the reaction Ru(tmm)(CO)* → Ru(CO)* + tmm* on Ru(0001), tmm: trimethylenemethane by harmonic transition-state theory on RPBE//rev-vdW-DF2 (remark: close to its periodic image, so may depend on the cell's size) -> log10 of the forward rate constant in s⁻¹ (200 °C) 3.1, log10 of the forward rate constant in s⁻¹ (300 °C) 4.7, log10 of the forward rate constant in s⁻¹ (400 °C) 5.9, log10 of the backward rate constant in s⁻¹ (300 °C, per site at unit coverages) 4.8
reaction CF3C(O)2CHC(CF3)O* → hfac* + O* on Rh(111), hfac: hexafluoroacetylacetonate by harmonic transition-state theory on optB88-vdW//rev-vdW-DF2 (remark: the same calculation in rev-vdW-DF2 missed its lab check on barriers) -> log10 of the forward rate constant in s⁻¹ (200 °C) 10.0, log10 of the forward rate constant in s⁻¹ (300 °C) 10.5, log10 of the forward rate constant in s⁻¹ (400 °C) 10.8, log10 of the backward rate constant in s⁻¹ (300 °C, per site at unit coverages) 3.1
the reaction AlI* → Al* + I* on Mo(110) by harmonic transition-state theory on RPBE//rev-vdW-DF2 -> log10 of the forward rate constant in s⁻¹ (200 °C) 12.0, log10 of the forward rate constant in s⁻¹ (300 °C) 12.0, log10 of the forward rate constant in s⁻¹ (400 °C) 12.1, log10 of the backward rate constant in s⁻¹ (300 °C, per site at unit coverages) 8.2, log10 of the reaction probability per collision from the gas (300 °C) 0.0
scission of AlBrCl2* into AlCl2* and Br* on γ-TiAl(110) terminated by Al by harmonic transition-state theory on RPBE//rev-vdW-DF2 -> log10 of the forward rate constant in s⁻¹ (200 °C) 11.0, log10 of the forward rate constant in s⁻¹ (300 °C) 11.3, log10 of the forward rate constant in s⁻¹ (400 °C) 11.5, log10 of the backward rate constant in s⁻¹ (300 °C, per site at unit coverages) 11.0, log10 of the reaction probability per collision from the gas (300 °C) 0.0
the reaction ScCl2* → ScCl* + Cl* on Al/Sc-terminated Al3Sc(111) by harmonic transition-state theory on optB88-vdW//rev-vdW-DF2 (remark: the same calculation in rev-vdW-DF2 missed its lab check on barriers) -> log10 of the forward rate constant in s⁻¹ (200 °C) 3.2, log10 of the forward rate constant in s⁻¹ (300 °C) 4.9, log10 of the forward rate constant in s⁻¹ (400 °C) 6.0, log10 of the backward rate constant in s⁻¹ (300 °C, per site at unit coverages) 12.5
SiCl(CH$_{3}$)$_{2}$* dissociation to Si(CH$_{3}$)$_{2}$* + Cl* at the (111) surface of iridium by harmonic transition-state theory on r2SCAN+rVV10//rev-vdW-DF2 (remark: the same calculation in rev-vdW-DF2 missed its lab check on barriers) -> log10 of the forward rate constant in s⁻¹ (200 °C) 8.3, log10 of the forward rate constant in s⁻¹ (300 °C) 9.0, log10 of the forward rate constant in s⁻¹ (400 °C) 9.6, log10 of the backward rate constant in s⁻¹ (300 °C, per site at unit coverages) 6.4
Mo(CH$_{3}$NCH$_{2}$)* dissociation to Mo* + CH$_{3}$NCH$_{2}$* over Si-terminated Mo$_{3}$Si(110) by harmonic transition-state theory on r2SCAN+rVV10//rev-vdW-DF2 (remark: the same calculation in rev-vdW-DF2 missed its lab check on barriers) -> log10 of the forward rate constant in s⁻¹ (200 °C) 0.5, log10 of the forward rate constant in s⁻¹ (300 °C) 2.7, log10 of the forward rate constant in s⁻¹ (400 °C) 4.2, log10 of the backward rate constant in s⁻¹ (300 °C, per site at unit coverages) 7.4
the reaction MoO2(NH)Br2* → MoO2(NH)Br* + Br* on Mo/N-terminated β-Mo2N(001) by harmonic transition-state theory on r2SCAN+rVV10//rev-vdW-DF2 (remark: the same calculation in rev-vdW-DF2 missed its lab check on barriers) -> log10 of the forward rate constant in s⁻¹ (200 °C) 12.6, log10 of the forward rate constant in s⁻¹ (300 °C) 12.7, log10 of the forward rate constant in s⁻¹ (400 °C) 12.7
surface reaction CoI$_{2}$_ads → CoI_ads + I_ads on CoAl(110), Al/Co termination by harmonic transition-state theory on r2SCAN+rVV10//rev-vdW-DF2 (remark: the same calculation in rev-vdW-DF2 missed its lab check on barriers; the energy of spin polarization is rev-vdW-DF2's; may be too high, as its change with spin is borrowed; the slab's lower magnetic state isn't used) -> log10 of the forward rate constant in s⁻¹ (200 °C) 7.6, log10 of the forward rate constant in s⁻¹ (300 °C) 8.4, log10 of the forward rate constant in s⁻¹ (400 °C) 9.1
bond scission of adsorbed SiClCH3 that gives SiCH3* and Cl* on nickel (111) by harmonic transition-state theory on rev-vdW-DF2 (remark: this method missed its lab check on barriers) -> log10 of the forward rate constant in s⁻¹ (200 °C) 11.5, log10 of the forward rate constant in s⁻¹ (300 °C) 11.7, log10 of the forward rate constant in s⁻¹ (400 °C) 11.8, log10 of the backward rate constant in s⁻¹ (300 °C, per site at unit coverages) 7.5
SiH$_{2}$Br$_{2}$_ad → SiHBr$_{2}$_ad + H_ad on TiSi$_{2}$(021) (C49 phase, Si termination, axes b > c > a) by harmonic transition-state theory on rev-vdW-DF2 (remark: this method missed its lab check on barriers; DFT didn't follow the whole path) -> log10 of the forward rate constant in s⁻¹ (200 °C) 10.4, log10 of the forward rate constant in s⁻¹ (300 °C) 10.6, log10 of the forward rate constant in s⁻¹ (400 °C) 10.8, log10 of the backward rate constant in s⁻¹ (300 °C, per site at unit coverages) 1.9, log10 of the reaction probability per collision from the gas (300 °C) -2.5
dissociation of SiCl$_{2}$N(C(CH$_{3}$)(NCH(CH$_{3}$)$_{2}$))(CH(CH$_{3}$)$_{2}$)* into iPr-amd* and SiCl$_{2}$* on Si-terminated CoSi$_{2}$(111), iPr-amd: N,N'-diisopropylacetamidinate by harmonic transition-state theory on optB88-vdW//rev-vdW-DF2 (remark: the same calculation in rev-vdW-DF2 missed its lab check on barriers) -> log10 of the forward rate constant in s⁻¹ (200 °C) 1.7, log10 of the forward rate constant in s⁻¹ (300 °C) 3.6, log10 of the forward rate constant in s⁻¹ (400 °C) 4.9, log10 of the backward rate constant in s⁻¹ (300 °C, per site at unit coverages) 4.3
reaction CHNH* → CH* + NH* on Mo/Si-terminated tetragonal MoSi2(110) by harmonic transition-state theory on RPBE//rev-vdW-DF2 -> log10 of the forward rate constant in s⁻¹ (200 °C) 1.3, log10 of the forward rate constant in s⁻¹ (300 °C) 3.5, log10 of the forward rate constant in s⁻¹ (400 °C) 5.0, log10 of the backward rate constant in s⁻¹ (300 °C, per site at unit coverages) -6.1
TaBr5 + AlCl3 → AlBrCl3 + TaBr4 reaction with all species adsorbed on Al-terminated Al3Ta(110) by harmonic transition-state theory on RPBE//rev-vdW-DF2 (remark: close to its periodic image, so may depend on the cell's size; further bonds break past the saddle) -> log10 of the forward rate constant in s⁻¹ (200 °C, per site at unit coverages) 2.8, log10 of the forward rate constant in s⁻¹ (300 °C, per site at unit coverages) 4.4, log10 of the forward rate constant in s⁻¹ (400 °C, per site at unit coverages) 5.5, log10 of the backward rate constant in s⁻¹ (300 °C, per site at unit coverages) -2.0
the reaction Ni(iPr-dad)2* → Ni(iPr-dad)* + iPr-dad* on Al/Ni-terminated NiAl(110), iPr-dad: 1,4-diisopropyl-1,4-diazabutadiene by harmonic transition-state theory on optB88-vdW//rev-vdW-DF2 (remark: the same calculation in rev-vdW-DF2 missed its lab check on barriers; DFT didn't follow the whole path) -> log10 of the forward rate constant in s⁻¹ (200 °C) 5.6, log10 of the forward rate constant in s⁻¹ (300 °C) 6.8, log10 of the forward rate constant in s⁻¹ (400 °C) 7.6, log10 of the backward rate constant in s⁻¹ (300 °C, per site at unit coverages) -6.6, log10 of the reaction probability per collision from the gas (300 °C) -0.3
the reaction CH3CH(CH2)CH3* → CH3C(CH2)CH3* + H* on Al/Ir-terminated IrAl(110) by harmonic transition-state theory on r2SCAN+rVV10//rev-vdW-DF2 (remark: the same calculation in rev-vdW-DF2 missed its lab check on barriers) -> log10 of the forward rate constant in s⁻¹ (200 °C) 9.4, log10 of the forward rate constant in s⁻¹ (300 °C) 10.1, log10 of the forward rate constant in s⁻¹ (400 °C) 10.6, log10 of the backward rate constant in s⁻¹ (300 °C, per site at unit coverages) 2.8
the reaction Al(Me-amd)* → Al* + Me-amd* on Al-terminated θ-CuAl2(001), Me-amd: N,N'-dimethylacetamidinate by harmonic transition-state theory on optB88-vdW//rev-vdW-DF2 (remark: the same calculation in rev-vdW-DF2 missed its lab check on barriers) -> log10 of the forward rate constant in s⁻¹ (200 °C) 9.3, log10 of the forward rate constant in s⁻¹ (300 °C) 10.2, log10 of the forward rate constant in s⁻¹ (400 °C) 10.8, log10 of the backward rate constant in s⁻¹ (300 °C, per site at unit coverages) 7.2
surface reaction CH$_{3}$I_ads → CH$_{3}$_ads + I_ads on NiSi(111), Ni/Si termination by harmonic transition-state theory on RPBE//rev-vdW-DF2 -> log10 of the forward rate constant in s⁻¹ (200 °C) 4.5, log10 of the forward rate constant in s⁻¹ (300 °C) 5.9, log10 of the forward rate constant in s⁻¹ (400 °C) 6.9, log10 of the backward rate constant in s⁻¹ (300 °C, per site at unit coverages) -12.2, log10 of the reaction probability per collision from the gas (300 °C) -9.2
surface reaction TiBr$_{3}$_ads → TiBr$_{2}$_ads + Br_ads on TiN(100), N/Ti termination by harmonic transition-state theory on RPBE//rev-vdW-DF2 -> log10 of the forward rate constant in s⁻¹ (200 °C) 4.9, log10 of the forward rate constant in s⁻¹ (300 °C) 6.3, log10 of the forward rate constant in s⁻¹ (400 °C) 7.2, log10 of the backward rate constant in s⁻¹ (300 °C, per site at unit coverages) 9.0
H-elimination step BH$_{2}$N(C(CH$_{3}$)(NCH$_{3}$))(CH$_{3}$)(ad) → BHN(C(CH$_{3}$)(NCH$_{3}$))(CH$_{3}$)(ad) + H(ad) on Co(0001) by harmonic transition-state theory on RPBE//rev-vdW-DF2 -> log10 of the forward rate constant in s⁻¹ (200 °C) 7.4, log10 of the forward rate constant in s⁻¹ (300 °C) 8.4, log10 of the forward rate constant in s⁻¹ (400 °C) 9.1, log10 of the backward rate constant in s⁻¹ (300 °C, per site at unit coverages) 12.1, log10 of the reaction probability per collision from the gas (300 °C) -7.0
the reaction SiF2I2* → SiFI2* + F* on Si-terminated IrSi(011) (axes b < a < c) by harmonic transition-state theory on rev-vdW-DF2 (remark: this method missed its lab check on barriers; only an estimate, as no saddle converged) -> log10 of the forward rate constant in s⁻¹ (200 °C) 8.7, log10 of the forward rate constant in s⁻¹ (300 °C) 9.5, log10 of the forward rate constant in s⁻¹ (400 °C) 10.0, log10 of the backward rate constant in s⁻¹ (300 °C, per site at unit coverages) -5.2, log10 of the reaction probability per collision from the gas (300 °C) -2.4
splitting of chemisorbed CH$_{3}$CH$_{2}$CH$_{3}$ into adsorbed CH$_{3}$CH$_{2}$CH$_{2}$ and a hydrogen adatom on Si-terminated NiSi$_{2}$(111) by harmonic transition-state theory on optB88-vdW//rev-vdW-DF2 (remark: the same calculation in rev-vdW-DF2 missed its lab check on barriers) -> log10 of the forward rate constant in s⁻¹ (200 °C) -4.3, log10 of the forward rate constant in s⁻¹ (300 °C) -1.5, log10 of the forward rate constant in s⁻¹ (400 °C) 0.5, log10 of the backward rate constant in s⁻¹ (300 °C, per site at unit coverages) -4.4, log10 of the reaction probability per collision from the gas (300 °C) -13.7
the reaction AlH(Cp)* → Al(Cp)* + H* on Al-terminated RuAl(100) by harmonic transition-state theory on rev-vdW-DF2 (remark: this method missed its lab check on barriers) -> log10 of the forward rate constant in s⁻¹ (200 °C) 7.6, log10 of the forward rate constant in s⁻¹ (300 °C) 8.6, log10 of the forward rate constant in s⁻¹ (400 °C) 9.4, log10 of the backward rate constant in s⁻¹ (300 °C, per site at unit coverages) 12.6
reaction SiClN(CH$_{3}$)$_{2}$* → SiN(CH$_{3}$)$_{2}$* + Cl* on Ru/Si-terminated CsCl-type RuSi(110) by harmonic transition-state theory on r2SCAN+rVV10//rev-vdW-DF2 (remark: the same calculation in rev-vdW-DF2 missed its lab check on barriers) -> log10 of the forward rate constant in s⁻¹ (200 °C) 5.8, log10 of the forward rate constant in s⁻¹ (300 °C) 7.3, log10 of the forward rate constant in s⁻¹ (400 °C) 8.4, log10 of the backward rate constant in s⁻¹ (300 °C, per site at unit coverages) 10.1
the reaction Al(N(CH3)2)(C2H5)2* → Al(C2H5)2* + N(CH3)2* on Al-terminated Al3Ti(110) by harmonic transition-state theory on RPBE//rev-vdW-DF2 -> log10 of the forward rate constant in s⁻¹ (200 °C) 2.8, log10 of the forward rate constant in s⁻¹ (300 °C) 4.7, log10 of the forward rate constant in s⁻¹ (400 °C) 6.0, log10 of the backward rate constant in s⁻¹ (300 °C, per site at unit coverages) 2.3, log10 of the reaction probability per collision from the gas (300 °C) -11.2